DFT results

Pd4Ge (P-1, no. 2); r2SCAN with the RPA's correction; mean formation energy of a set of vacancies (RPA-corrected): 1.14 eV